formula	system	theory	remark	result
amorphous oxide with a metal composition of In:Ga:Zn = 1:3:6	21 Ga atoms, quenched structure 1, no defects	LAK on r²SCAN geometries	such values missed their lab check; a learned potential made the glass	site-averaged absolute value of C_Q for ⁷¹Ga (all Ga sites) 19.0 MHz; site-averaged magnitude of the ⁷¹Ga NMR quadrupolar coupling C_Q (18 sites with 4 O in the first coordination shell) 19.2 MHz; site-averaged magnitude of the ⁷¹Ga NMR quadrupolar coupling C_Q (3 sites with 5 O in the first coordination shell) 17.8 MHz
a free-standing (110) film of 6 cation layers cut from tetragonal (P42/nmc) HfO2	indexed on a 3.6 × 3.6 × 5.2 Å cell, with 1 × (O replaced by NH) on each face per 26 Å² cell	r²SCAN+rVV10	not checked against measurements; the film left that phase as it relaxed, and what it became depends on the search; sensitive to the arrangement of H	absolute difference in E_vac between the top and bottom surfaces 0.00 eV